Calculations on C on O's site in rutile SnO2 in P42/mnm (charge +4, C relaxed off the site, like an interstitial beside a vacancy, no free-carrier scattering, 1e20 defects/cm³, averaged over directions) with r2SCAN + T-matrix and Boltzmann transport (remark: this method missed its lab check on dopants that give free carriers; the defect's scattering is probably a little low) yield a lattice thermal conductivity at 300 K (with only the defect's force-constant change) of 18.6 W/(m K).
Calculations on Br on Si's site in diamond cubic Si in Fd-3m (charge +1, no free-carrier scattering) with PBEsol (partly with r2SCAN force constants) + T-matrix and Boltzmann transport (remark: the same calculation in r2SCAN missed its lab check on dopants that give free carriers; rough, as its electronic state depends on the k-points) yield a lattice thermal conductivity at 300 K (1e17 defects/cm³) of 130 W/(m K), a lattice thermal conductivity at 300 K (1e18 defects/cm³) of 125 W/(m K), a lattice thermal conductivity at 300 K (1e19 defects/cm³) of 99.7 W/(m K) and a lattice thermal conductivity at 300 K (1e20 defects/cm³) of 52.7 W/(m K).
With r2SCAN + T-matrix and Boltzmann transport, we obtain for Cd on Al's site in alpha-Al2O3 in R-3c (charge -1, no free-carrier scattering, 1e20 defects/cm³, averaged over directions) (remark: this method missed its lab check on dopants that give free carriers; the defect's scattering is probably a little low; may not be converged in the phonon mesh) a lattice thermal conductivity at 300 K (free paths limited by boundaries to 20 nm) of 10.9 W/(m K), a lattice thermal conductivity at 300 K (free paths limited by boundaries to 100 nm) of 16.6 W/(m K) and a lattice thermal conductivity at 300 K (free paths limited by boundaries to 1000 nm) of 23.2 W/(m K).
With r2SCAN + T-matrix and Boltzmann transport, we obtain for Sb on Ge's site in rutile GeO2 in P42/mnm (charge +1, no free-carrier scattering, 1e20 defects/cm³) (remark: this method missed its lab check on dopants that give free carriers; the defect's scattering is probably a little low) a lattice thermal conductivity at 300 K (perpendicular to c) of 40.4 W/(m K) and a lattice thermal conductivity at 300 K (along c) of 64.7 W/(m K).
Calculations on the O vacancy in OZn (q = +2, without phonon-carrier scattering, orientational average) with r2SCAN + T-matrix and Boltzmann transport (remark: this method missed its lab check on dopants that give free carriers; the defect's scattering is probably a little low; a lower structure may have been missed; this charge state may not be the stable one) yield a lattice thermal conductivity at 300 K (1e17 defects/cm³) of 48.0 W/(m K), a lattice thermal conductivity at 300 K (1e18 defects/cm³) of 47.3 W/(m K), a lattice thermal conductivity at 300 K (1e19 defects/cm³) of 42.6 W/(m K), a lattice thermal conductivity at 300 K (1e20 defects/cm³) of 27.4 W/(m K) and a lattice thermal conductivity at 300 K (1e21 defects/cm³) of 10.4 W/(m K).
With r2SCAN + T-matrix and Boltzmann transport, we obtain for a boron-on-zinc substitution in GaInO4Zn in R3m (ordered cell, q = +1, no phonon-electron scattering, n_def = 1e20 cm⁻³, isotropic average) (remark: this method missed its lab check on dopants that give free carriers; the defect's scattering is probably a little low; the real, disordered material conducts heat much less well) a lattice thermal conductivity at 300 K (with only the defect's force-constant change) of 20.1 W/(m K).
With HSE06 (partly with r2SCAN force constants) + T-matrix and Boltzmann transport, we obtain for lithium at an interstitial site in zinc-blende BP ([defect] = 1×10²⁰ cm⁻³, q = +1, ignoring scattering from mobile carriers) (remark: the same calculation in r2SCAN missed its lab check on dopants that give free carriers) a lattice thermal conductivity at 300 K (free paths limited by boundaries to 20 nm) of 31.9 W/(m K), a lattice thermal conductivity at 300 K (free paths limited by boundaries to 100 nm) of 89.7 W/(m K) and a lattice thermal conductivity at 300 K (free paths limited by boundaries to 1000 nm) of 223 W/(m K).
With r2SCAN + T-matrix and Boltzmann transport, we obtain for Co on Al's site in zinc-blende AlP in F-43m (charge -1, 3 unpaired electrons, no free-carrier scattering, 1e20 defects/cm³) (remark: this method missed its lab check on dopants that give free carriers; the defect's scattering is probably a little low; leaves out scattering by the defect's spin or reorientation) a lattice thermal conductivity at 300 K (with only the defect's force-constant change) of 93.9 W/(m K).